DFT-PBEsol run on Ir2CrGaO8 in Immm finished: density of electronic states g(E) within roughly 0.4 eV on either side of the Fermi level = 0.411 states/eV per atom, spin polarization around the Fermi energy = 11.13 %, modulus of rigidity (Hill average) = 105.9 GPa, Hill-averaged Young's modulus = 278.3 GPa, maximum zone-centre phonon frequency ω_max of the modelled cell = 760.2 1/cm, highest spin moment of any atom = 1.631 μ_B
PBEsol+SOC run on tetragonal InTi3 in P4/mmm, no. 123 finished: density of electronic states g(E) within roughly 0.2 eV on either side of the Fermi level = 1.584 states/eV per atom, average vF = 2.102 10⁵ m/s
DFT-PBEsol run on trigonal AsB3N2 in P3m1, no. 156, pressure: 8 GPa finished: volume per atom = 8 A^3/atom
DFT-HSE06 run on hexagonal Au5In in P-62m, no. 189 (remark: doubtful: it includes the strain energy of another functional's geometry) finished: enthalpy of formation = -0.1 eV atom⁻¹
DFT-PBEsol run on Mg3ZnO4 in Pm-3m finished: calculated bandgap energy = 2.2 eV
DFT-r2SCAN run on tetragonal CdF6Tl2Zn in P4/mmm, no. 123, -1.2% (001) biaxial strain finished: mean clamped-ion dielectric constant = 3.165, long-wavelength refractive index n∞ averaged over polarisation directions = 1.779, optical anisotropy Δn (ne − no) = -0.003
rev-vdW-DF2 run on tetragonal LaSiTi in P4/nmm, no. 129 (remark: doubtful: it includes the strain energy of another functional's geometry) finished: enthalpy of formation = -0.6 eV atom⁻¹
DFT-HSE06 run on tetragonal Mo3V in P4/mmm, no. 123 finished: enthalpy of formation = -0.1 eV atom⁻¹
r²SCAN+D4 run on monoclinic lanthanum orthoantimonate in C2/c, no. 15 finished: volume per atom = 14 A^3/atom
r²SCAN+D3(BJ) run on monoclinic Al2KRbS4 in Pm, no. 6 (remark: doubtful: it relaxed to a cell whose proportions differ from the given one's by over 8%; without LO-TO splitting) finished: top zone-centre optical mode = 541 1/cm
DFT-PBEsol run on orthorhombic NScTi2 in Cmmm, no. 65 finished: intrinsic resistivity at 300 K = 26 μΩ-cm
DFT-r2SCAN run on tetragonal CoHfMnTi in P4mm, no. 99 finished: enthalpy of formation = -0.2 eV atom⁻¹